Simulation summary

PBE gives a Bi-on-Ta substitution (next to 6 C) in trigonal TaMoCN (space group P3m1) (1 in 8) a unit cell dimension a of 2.969 Å, a lattice constant c of 11.59 Å, a mean distance between the dopant and its 6 nearest neighbours of 2.444 Å and a relative change in volume per atom of 2.381 %.
LDA predicts that trigonal ordered In0.5Ga0.5N (space group P3m1) has a unit cell dimension a of 3.324 Å and a lattice constant c of 16.38 Å.
PBE gives S substituting for P in Cu3Zn3P4 (space group P-43m) (12.5% S) a unit cell dimension a of 5.541 Å, a mean distance between the dopant and its 6 nearest neighbours of 2.478 Å and a relative change in volume per atom of 0.911 %.
PBEsol gives a Sn-on-Al substitution (site 1 of 7) in tetragonal Ti3W2Al11 (space group P4mm) (4.55% Sn) a unit cell dimension a of 3.867 Å, a lattice constant c of 16.49 Å, a mean distance between the dopant and its 12 nearest neighbours of 2.836 Å and a relative change in volume per atom of 1.428 %.